an O vacancy with added 2 F near the interface of amorphous HfO2 on amorphous InGaZnO4, 2.0 Å into the amorphous InGaZnO4 from interface 2 by HSE (remark: one site in one model; a metastable level; the glass itself may hold the carrier; this method missed its lab check) → +1/0 trap level above the valence band edge of amorphous InGaZnO₄ 1.67 eV
BAs (boron arsenide) in No. 216, C replacing As at the coherent twin interface with (111) twin plane, a rotation twin, charge -1 by PBEsol on rescaled r²SCAN geometries (VASP) (remark: not checked against measurements; uncertain by about 0.005 eV from the potential step across the fault) → dopant segregation energy at the site closest to the fault plane, taken from the side of the polar fault with the lower dopant energy, negative values meaning segregation is favored 0.097 eV, minimum segregation energy over sites near the planar fault, for the side of the polar fault on which the defect has the lower energy, negative if bound to the fault 0.015 eV
dissociation of adsorbed Rh(CH₂CHCH₂)(CO)₂ into adsorbed Rh(CH₂CHCH)(CO)₂ and H on C₂H₅-precovered Al/Rh-terminated RhAl(110) (4.0 C₂H₅/nm²), 1.01 nm² cell by harmonic transition-state theory on optB88-vdW//rev-vdW-DF2 (remark: the same calculation in rev-vdW-DF2 missed its lab check on clean surfaces' barriers; the barrier may be too high, as the path starts above the reactants' lowest state; the layer rearranges into a higher form than its reference, and a lower one may exist; may be too fast, as any rise to the separated fragments isn't counted) → log₁₀ of the reaction probability per gas-surface collision at 300 °C, without blocking by the layer -0.5
the reaction Mo((CH3)3CN)Cl2* → Mo((CH3)3CN)Cl* + Cl* on Mo(110) by harmonic transition-state theory on RPBE//rev-vdW-DF2 (remark: no saddle, as the path falls straight to the products) → log10 of the reverse rate coefficient in s⁻¹ per surface site at 300 °C, for unit coverages of the reacting species 6.3
the aqueous cleavage of the Si-O bond of Si(C2H5)(CH3)2-OSiH3 (a cluster model of a silylated oxide or low-k film) by acid hydrolysis with H3O⁺, 3 further explicit waters, etchant at 1 mol/L, direct path with no adduct by B3LYP-D4/C-PCM (remark: this method missed its lab check; probably too high, as the hydronium must stay beside the bond) → free-energy increase ΔG at 25 °C between the two states identified by ωB97M-V as setting the barrier 109.5 kJ/mol
bare TiO₂ anatase (101), reaction AlMe2(OiPr) → AlMe(OiPr)* + Me* (dissociative adsorption), 1.16 nm² cell by transition-state theory on HSE06-D3(BJ)//r²SCAN+rVV10 (remark: r2SCAN+rVV10 missed its lab check on barriers; a lower path may exist) → log10 k for the surface reaction of the adsorbed reactant (k in s⁻¹, 100 °C) 3.1, log10 k for the surface reaction of the adsorbed reactant (k in s⁻¹, 200 °C) 5.3, log10 k for the surface reaction of the adsorbed reactant (k in s⁻¹, 300 °C) 6.7, log10 k for the surface reaction of the adsorbed reactant (k in s⁻¹, 400 °C) 7.8
amorphous indium gallium oxide with an atomic In:Ga ratio of 1:2, O atom (neighbours Ga at 1.86 Å (which has 4 O), Ga at 1.93 Å (4 O), Ga at 2.00 Å (5 O)), defect-free, quenched sample 6, 1 eV broadening, energy scale calibrated to ZnO's measured peak by LAK with a full core hole on r²SCAN geometries (remark: not checked against measurements; a learned potential made the glass) → absolute height of the 1st of 3 peaks in the oxygen K-edge absorption spectrum 1.45 Mb, O K-edge absorption cross section at the 2nd of 3 peaks 0.80 Mb, absolute height of the 3rd of 3 oxygen K-edge absorption peaks 0.53 Mb
gaseous GeH2F, name: fluorogermyl radical by binary-encounter-Bethe (BEB) theory on G0W0 levels//ωB97X-D3(BJ) (remark: this method missed its lab check) → maximum total electron-impact ionization cross section 5.21 Å²
reaction IrCp(CO)2* → IrCp(CO)* + CO* on Ir(111) precovered with 3.7 NH per nm², 1.61 nm² cell by harmonic transition-state theory on rev-vdW-DF2 (remark: this method missed its lab check on clean surfaces' barriers; an adsorbate's ring lies on the surface, and has nearly left its metal; the layer has a lower arrangement that the search missed; the search may have missed a lower arrangement of the layer; may be too fast, as any rise to the separated fragments isn't counted) → log10 of the forward rate coefficient in s⁻¹ at 200 °C 8.1, log10 of the forward rate coefficient in s⁻¹ at 300 °C 9.0, log10 of the forward rate coefficient in s⁻¹ at 400 °C 9.6
amorphous indium zinc oxide with an atomic In:Zn ratio of 5:1, O atom (bonded to 3 In and 1 Zn; 3.93 Å from the defect) at an O vacancy holding one H (charge +1; as H on metal; the missing O was bonded to 4 In; nearest metals In at 2.0 Å, In at 2.4 Å, In at 2.4 Å, In at 2.9 Å and In at 3.4 Å) by r²SCAN (remark: such values missed their lab check; a learned potential made the glass) → electric quadrupole coupling constant C_Q of the O-17 nucleus -1.71 MHz, ηQ 0.64
the reaction SiH3I* → SiH3* + I* on Si-terminated HfSi(210) (axes b < c < a) by harmonic transition-state theory on r²SCAN+rVV10//rev-vdW-DF2 (remark: the same calculation in rev-vdW-DF2 missed its lab check on barriers; it probably has a faster way to split; no saddle was found on the path) → log10 of the reverse rate coefficient in s⁻¹ per surface site at 300 °C, for unit coverages of the reacting species 11.2, log10 of the fraction of gas-phase collisions with the surface that lead to reaction at 300 °C 0.0
Al₂La in No. 227, Al randomly substituted for La, 5.9 per 100 lattice sites, or 18% of the La sites by GGA-PBEsol → g(EF), electronic density of states per atom at the Fermi level 0.64 states/(eV atom)
β-Si3N4(0001) with 6.0 NH2 and 6.0 NH per nm², band of the rock of CH3 bonded to O (4 modes per cell) at the reacting site after the step N-H* + SiPh(OMe)3 → N-SiPh(OMe)2* + MeOH, 1.5 nm² cell by rev-vdW-DF2 (remark: not checked against measurements; the product may have lower forms) → IR intensity per cell from the dynamic dipole normal to the surface 7.2 km/mol
H migration toward the surface in a ferromagnetic Ni(111) slab, the most weakly bound atom of an adsorbed layer of 10.5 H atoms/nm² (5 per cell), with the others left on the surface, from its most stable site up to 2.15 Å deep to that on the surface, no tunneling by BEEF-vdW + harmonic transition-state theory on rescaled rev-vdW-DF2 geometries and vibrations (remark: not checked against measurements) → log₁₀ rate constant (s⁻¹) at 200 °C 9.9, log₁₀ rate constant (s⁻¹) at 300 °C 10.5, log₁₀ rate constant (s⁻¹) at 400 °C 10.8
Pt (platinum) in No. 225, substitutional Nb (Pt site) at the 1/2⟨110⟩ dislocation of edge character, Burgers vector 1/2⟨110⟩, line along ⟨112⟩, glide plane (111), one defect per 9.6 Å of line by RPBE on PBEsol geometries (remark: the same calculation in r2SCAN missed its lab check in other metals) → binding energy to the dislocation (positive = attractive) 0.06 eV
bare Cu(110), reaction H2O → OH* + H* (dissociative adsorption), 1.08 nm² cell by RPBE//r²SCAN+rVV10 (remark: r2SCAN+rVV10 missed its lab check on barriers) → activation barrier relative to the adsorbed state 0.96 eV, energy of the transition state above the separated reactants 0.85 eV, reverse barrier 0.84 eV